| compound | symmetry | case | method | remark | hole conductivity effective mass (directional harmonic mean) [m0] |
|---|---|---|---|---|---|
| LaTa3O9 | C2/m | uniaxially strained by +1.6% along [001] | PBEsol | doubtful | 1.596 |
| In2GeSiO7 | Cm | (001)-plane biaxial strain: -3%, cell clamped out of plane | PBE+D3 | - | 1.964 |
| CsCdIBr2 | P4/mmm | - | r2SCAN+D3(BJ) | - | 0.717 |
| Pb3CdS4 | R-3m | - | LDA | - | 0.238 |